Simulation summary

formula & symmetry & case & theory & remark & result \\
\hline
Sn2SSe2Te & C2/m & - & r2SCAN meta-GGA & - & calculated HOMO-LUMO energy gap ΔE$_{HL}$ 0.134 eV \\
Cd5SSe4 & I-4m2 & - & GGA-PBEsol & without LO-TO splitting & highest optical phonon frequency at Γ 259 cm^-1 \\
Ir1 Ni1 Si1 & P4/nmm, #129 & neutral Vac$_\text{Ir}$ center, 24-atom cell & MS-B86bl & - & average DOS within approximately ±0.4 eV of the Fermi level 0.705 states/eV per atom \\
As3 Cs2 Mo3 & P$\bar{6}$m2, #187 & P$_\text{As}$ center (site 2 of 2), 1 in 12 & GGA-PBEsol & - & average DOS within approximately ±0.4 eV of the Fermi level 0.554 states/eV per atom \\
L12 YPd3 & Pm-3m & neutral Pd vacancy, 32-atom cell, Pd-rich & DFT-LDA & doubtful: it includes the strain energy of another functional's geometry & formation enthalpy 1.98 eV \\
Cs2InBiI6 & R-3 & (10-10) surface, 5.1 Å film & HSE06 hybrid DFT & - & calculated energy band gap 1.66 eV \\
Bi1 Mg5 Rh6 & - & (010)-oriented film, about 13 Å thick ({110} on the underlying cubic axes), with Li for the outermost Mg & HSEsol & - & average DOS within approximately ±0.2 eV of the Fermi level 0.424 states/eV per atom \\
Fe2 Ge2 Th1(101) surface & I4/mmm, #139 & 3.8 Å film & r2SCAN meta-GGA & - & E$_{vac}$ − E$_F$ 4.53 eV \\